When Cr2CAs [#194] is calculated with DFT (r2SCAN), the bare intraband plasma frequency ħω_p is 2.93 eV, the minimum unscreened plasma energy over polarizations is 2.80 eV, the energy of the lowest plasmon mode is 21.35 eV, the solar absorptance α_s (opaque) is 47 %, the visible light transmittance of a 10 nm film is 21 % and the width of the energy range where the principal components of Re ε differ in sign is 0.00 eV.

When ZnPdYb [#62] is calculated with DFT (r2SCAN) (remark: metallic, and in good metals electrons carry most of the heat), the K/μ is 3.36, the v_l is 3.43 km/s, the transverse speed of sound is 1.58 km/s, the Debye-averaged speed of sound is 1.78 km/s, the characteristic Debye temperature Θ is 198 K and the minimum phonon thermal conductivity is 0.51 W/m-K.